First-principles data

| crystal | space group | case | theory | remark | result |
|---|---|---|---|---|---|
| polar orthorhombic (Pca21) ZrO2 with Ce on 6.25% of the cation sites | - | (111) film at +2% biaxial strain, one quasi-random Zr30Ce2O64 cell, lowest unconstrained path found for polarization reversal in 32 formula units | HSE06 on r²SCAN+rVV10 geometries | - | calculated band gap (at the transition state) 4.09 eV |
| rock salt AlN with Ca on 8.33% of the cation sites and Zr on 8.33% of the cation sites | - | stress-free, one quasi-random Al40Ca4Zr4N48 cell | HSE06 on r²SCAN+rVV10 geometries | this method missed its lab check | calculated band gap (counting any defect levels) 3.08 eV |
| wurtzite BeO with Mg on 16.7% of the cation sites | - | stress-free, one quasi-random Be40Mg8O48 cell | DFT-HSE06 | this method missed its lab check | calculated band gap (counting any defect levels) 8.18 eV |
| In-doped wurtzite AlN with In on 50% of cation sites | - | cell and ions relaxed to zero stress, single Al24In24N48 SQS cell | DFT-HSE06 | this method missed its lab check | calculated band gap (counting any defect levels) 2.48 eV |
| anatase-type TiO2 with Ti-site co-doping by 2 Sc and 1 W per 16 formula units | - | most stable of the configurations tested, unstressed P-4m2 structure | DD-PBE0 on r²SCAN+rVV10 geometries | not checked against measurements; functionals give different space groups | calculated band gap 3.59 eV |
| m-ZrO2 (space group P21/c) with substitutional Y at 6.25% and Sc at 6.25% of cation sites plus charge-compensating vacancies at 3.12% of O sites | - | cell and ions relaxed to zero stress, single Zr28Y2Sc2O62 SQS cell | DFT-PBEsol | not checked against measurements | calculated band gap (counting any defect levels) 3.66 eV |
| In-doped layered hexagonal AlN (16.7% of cation sites, layers held flat) | - | wz (0001) in-plane lattice, ε∥ = +3%, 1 SQS, Al40In8N48 | r²SCAN+rVV10 | the same calculation in HSE06 missed its lab check | calculated band gap (counting any defect levels) 2.78 eV |
| P42/nmc HfO2 containing 3.12 cation% Y, 3.12 cation% Gd and compensating vacancies on 1.56% of O sites | - | cell and ions relaxed to zero stress, single Hf30YGdO63 SQS cell | HSE06 on r²SCAN+rVV10 geometries | not checked against measurements; 4f levels left out | calculated band gap (counting any defect levels) 6.11 eV |
| polar orthorhombic (Pca21) Hf0.5Zr0.5O2 with Ge on 18.8% of the cation sites | - | unstressed, one Hf13Zr13Ge6O64 SQS, +P to −P along the lowest unconstrained path located, 32 f.u. switched | HSE06 on r²SCAN+rVV10 geometries | the polar phase is strongly distorted | calculated band gap (at the transition state) 4.99 eV |
| Nd-doped wurtzite GaN with Nd on 4.17% of cation sites | - | cell and ions relaxed to zero stress, single Ga46Nd2N48 SQS cell | DFT-HSE06 | this method missed its lab check; 4f levels left out | calculated band gap (counting any defect levels) 3.17 eV |
| layered hexagonal (held flat) GaN with La on 16.7% of the cation sites | - | clamped to the wurtzite phase's (0001) plane at +2% biaxial strain, one quasi-random Ga40La8N48 cell | HSE06 on r²SCAN+rVV10 geometries | this method missed its lab check | calculated band gap (counting any defect levels) 2.27 eV |
| perovskite BaTiO3 with 4 Ba replaced by Ca in a supercell of 8 formula units | - | one quasi-random cell, stress-free, space group Pmm2 | DFT (LDA) | not checked against measurements | calculated band gap 1.93 eV |
| polar orthorhombic (Pca21) Hf0.5Zr0.5O2 with Zn on 6.25% of the cation sites and compensating vacancies on 3.12% of the O sites | - | stress-free, one quasi-random Hf15Zr15Zn2O62 cell, lowest unconstrained path found for polarization reversal in 32 formula units | HSE06 on r²SCAN+rVV10 geometries | - | calculated band gap (at the transition state) 5.38 eV |
| polar orthorhombic (Pca21) Hf0.5Zr0.5O2 with Lu on 6.25% of the cation sites and Ta on 6.25% of the cation sites | - | stress-free, one quasi-random Hf14Zr14Lu2Ta2O64 cell | DFT-PBEsol | not checked against measurements | calculated band gap (counting any defect levels) 3.68 eV |
| zinc blende GaN with Li on 12.5% of the cation sites and Nb on 12.5% of the cation sites | - | stress-free, one quasi-random Ga36Li6Nb6N48 cell | HSE06 on r²SCAN+rVV10 geometries | this method missed its lab check | calculated band gap (counting any defect levels) 1.76 eV |
| Ga-doped wurtzite Al0.67Sc0.33N with Ga on 8.33% of cation sites | - | film orientation (0001), 0% biaxial strain, Al28Sc16Ga4N48 simulation cell, one quasi-random structure | HSE06 on r²SCAN+rVV10 geometries | this method missed its lab check | calculated band gap (counting any defect levels) 4.58 eV |
| Sc-doped polar orthorhombic HfO2 (Pca2₁) with Sc on 6.25% of cation sites and charge-compensating vacancies on 1.56% of O sites | - | film orientation (001), -1% biaxial strain, Hf30Sc2O63 simulation cell, one quasi-random structure | HSE06 on r²SCAN+rVV10 geometries | not checked against measurements | calculated band gap (counting any defect levels) 5.05 eV |
| Cd-doped wurtzite ZnO with Cd on 25% of cation sites | - | film orientation (0001), -1% biaxial strain, Zn36Cd12O48 simulation cell, one quasi-random structure | HSE06 on r²SCAN+rVV10 geometries | this method missed its lab check | calculated band gap (counting any defect levels) 1.99 eV |
| Sc:ZrO2 in the antipolar Pbca phase, 6.25 cation% Sc, with compensating V_O on 1.56% of O sites | - | coherent with the (111) plane of the polar phase at -3% biaxial strain, in its own most stable orientation, one SQS supercell (Zr30Sc2O63) | DFT-r2SCAN | not checked against measurements | calculated band gap (counting any defect levels) 3.78 eV |
| wurtzite AlN with Zn on 8.33% of the cation sites and Zr on 8.33% of the cation sites | - | (0001) film at -1% biaxial strain, one quasi-random Al40Zn4Zr4N48 cell | DFT (LDA) | the same calculation in HSE06 missed its lab check | calculated band gap (counting any defect levels) 2.35 eV |
| HfO2:Ce (12.5 cat%) in the monoclinic P21/c phase | - | cell and ions relaxed to zero stress, single Hf28Ce4O64 SQS cell | DFT-r2SCAN | not checked against measurements | calculated band gap (counting any defect levels) 2.33 eV |
| cubic zinc-blende AlN with 16.7% of the cations substituted by Sr and 16.7% by Sn | - | cell and ions relaxed to zero stress, single Al32Sr8Sn8N48 SQS cell | HSE06 on r²SCAN+rVV10 geometries | this method missed its lab check | calculated band gap (counting any defect levels) 1.89 eV |
| B-doped wurtzite AlN with B on 16.7% of cation sites | - | (0001) film, εxx = εyy = +3%, single SQS cell (Al40B8N48), lowest unconstrained switching pathway found, 48 f.u. switched | HSE06 on r²SCAN+rVV10 geometries | - | calculated band gap (at the transition state) 4.78 eV |
| zinc and silicon co-doped AlN, hexagonal BN-like polymorph with planarity enforced, 8.33% and 8.33% of cation sites respectively | - | wz (0001) in-plane lattice, ε∥ = -3%, 1 SQS, Al40Zn4Si4N48 | HSE06 on r²SCAN+rVV10 geometries | this method missed its lab check | calculated band gap (counting any defect levels) 4.36 eV |
| gallium-doped wurtzite Zn0.67Mg0.33O (12.5% of the cation sites) with 6.25% compensating cation vacancies | - | cell and ions relaxed to zero stress, single Zn23Mg16Ga6O48 SQS cell | DFT-HSE06 | this method missed its lab check | calculated band gap (counting any defect levels) 2.97 eV |
| In-doped wurtzite GaN with In on 8.33% of cation sites | - | film orientation (0001), +3% biaxial strain, Ga44In4N48 simulation cell, one quasi-random structure | DFT-r2SCAN | the same calculation in HSE06 missed its lab check | calculated band gap (counting any defect levels) 1.70 eV |
| Be-doped polar orthorhombic HfO2 (Pca2₁) with Be on 6.25% of cation sites and charge-compensating vacancies on 3.12% of O sites | - | σ = 0, Hf30Be2O62 SQS (one configuration), homogeneous P reversal through P4_2/nmc | HSE06 on r²SCAN+rVV10 geometries | the tetragonal structure is distorted | calculated band gap (at the transition state) 5.81 eV |
| Lu-doped wurtzite AlN with Lu on 8.33% of cation sites | - | unstressed, one Al44Lu4N48 SQS, uniform polarity inversion across the flat-layer hexagonal state | HSE06 on r²SCAN+rVV10 geometries | - | calculated band gap (at the transition state) 4.18 eV |
| Ca/Ge co-substituted wurtzite GaN with cation-site fractions of 16.7% Ca and 16.7% Ge | - | unstressed, one Ga32Ca8Ge8N48 SQS, +P to −P along the lowest unconstrained path located, 48 f.u. switched | HSE06 on r²SCAN+rVV10 geometries | - | calculated band gap (at the transition state) 2.08 eV |
| Sr2ZrO4 | P42/ncm | - | HSE06 on r²SCAN+rVV10 geometries | - | calculated band gap 4.95 eV |
| polar orthorhombic Hf0.5Zr0.5O2 (Pca2₁) with N on 3.12% of anion sites, charge-compensated by vacancies on 1.56% of O sites | - | zero external stress, single Hf16Zr16O61N2 SQS cell, concerted ferroelectric switching by O migration across the cation layers via Pbcm | HSE06 on r²SCAN+rVV10 geometries | - | calculated band gap (at the transition state) 4.12 eV |
| O-deficient monoclinic HfO2 (P21/c) with 3.12% of O sites vacant and uncompensated | - | pseudomorphic to the polar phase's (111) plane biaxially strained by +2%, adopting its own minimum-energy orientation, Hf32O62 cell | HSE06 on r²SCAN+rVV10 geometries | not checked against measurements | calculated band gap (counting any defect levels) 2.03 eV |